DFT results

* Sc3Ru2Au (#123): DFT-HSE06 density of states within about 0.4 eV of the Fermi energy 0.325 states/eV per atom
* Li2H4O2BrI (#25), +1% uniaxial strain along [001], other dimensions held: DFT (LDA) low-frequency dielectric constant 12
* TiIrCoAl (#216), at 16 GPa: DFT-r2SCAN atomic volume 13 Å³ per atom
* CdHgSTe (#160), -2.4% biaxial strain in the (10-10) plane: Stillinger-Weber (force field) atomic volume 28 Å³ per atom
* RbCdYF6 (#149): r2SCANh calculated energy gap 6.9 eV
* Hf3AuAl3Si2 (#189): MACE-MPA-0 (machine-learned potential) (remark: without LO-TO splitting) maximum zone-center phonon frequency (no LO-TO splitting) 357 1/cm
* VPd7 (#139), +2% uniaxial strain along [110]: MEAM (force field) (remark: without LO-TO splitting) maximum zone-center phonon frequency (no LO-TO splitting) 251 1/cm
* ordered Mg0.5Cd0.5Te (#115): DFT-r2SCAN (remark: without LO-TO splitting) maximum zone-center phonon frequency (no LO-TO splitting) 279 1/cm
* Al3In2P4Sb (#1): HISS atomic volume 24 Å³ per atom
* Ta3Mo2Rh (P4/mmm): HSEsol+SOC density of states within about 0.2 eV of the Fermi energy 0.442 states/eV per atom
* Zr6Al2GaC3 (C2/m), -1% biaxial strain in the (001) plane: MS0 density of states within about 0.4 eV of the Fermi energy 0.355 states/eV per atom
* Ni2AuSn2 (#156), at 9 GPa: BLYP density of states within about 0.2 eV of the Fermi energy 0.433 states/eV per atom
* BaSrCu3O5 (#38), -3% biaxial strain in the (001) plane: r2SCAN+rVV10 atomic volume 14 Å³ per atom
* RbIF2 (#194): DFT-PBEsol atomic volume 29 Å³ per atom
* ZnCdHg2SeTe3 (#25): r2SCAN-L (remark: doubtful: the gap is so narrow that the bands may be crossed or inverted) calculated direct band gap 0.036 eV
* Y2MnRe3Al4C2 (#69): MACE-MPA-0 (machine-learned potential) bulk modulus 171 GPa
* Al4P3As (Pmm2): sX-LDA calculated energy gap 1.7 eV
* Sn2Si3C4Ge (#160): optB88-vdW calculated energy gap 0.0 eV
* RbAgMgCl4 (I4mm): PET-OMat-S (machine-learned potential) atomic volume 28 Å³ per atom
* SnPt2S2Te3Se (#8): rVV10 bulk modulus 44 GPa
* Ga4PAsSb2 (#115): rSCAN atomic volume 25 Å³ per atom
* MgZn2S2Te (#44): DFT-r2SCAN formation enthalpy -1.0 eV per atom
* Ga2AlP2As (#164), at 6 GPa: DFT-PBEsol volumetric strain -5.442 %
* Rb2AgF3 (Immm): DFT (LDA) calculated energy gap 1.9 eV
* CaIn2O4 (Cmcm), +0.5% biaxial strain in the (100) plane: DFT-HSE06 (remark: without LO-TO splitting) maximum zone-center phonon frequency (no LO-TO splitting) 630 1/cm
* Mg3Ga2O6 (R3m): DFT (LDA) (remark: doubtful: it includes the strain energy of another functional's geometry) formation enthalpy -2.6 eV per atom
* Mg4Co (#87): DFT-HSE06 formation enthalpy 0.2 eV per atom
* Sc2TiS4 (#65): PBEsol+DMFT largest long-lived d-shell local moment in the paramagnetic state 0.623 μ_B, maximum short-time (τ = 0) d-shell moment 1.607 μ_B, quasiparticle mass enhancement 1/Z 1.493
* CsRbSn2F6 (#38): DFT-HSE06 calculated direct band gap 3.882 eV
* ZrTa2MoSi2 (#8): DFT-r2SCAN atomic volume 16 Å³ per atom
* WVGe2Si2 (#8): SCAN density of states within about 0.2 eV of the Fermi energy 0.339 states/eV per atom
* HgCd5S2Te4 (#156): DFT-PBEsol lowest zone-center optical phonon frequency (negative if imaginary) 16.25 1/cm, lattice thermal conductivity at 300 K, averaged over x, y and z 1.493 W/(m K), phonon thermal conductivity perpendicular to the c-axis at 300 K 1.687 W/(m K), directionally averaged lattice thermal conductivity at 300 K without isotope scattering 1.503 W/(m K)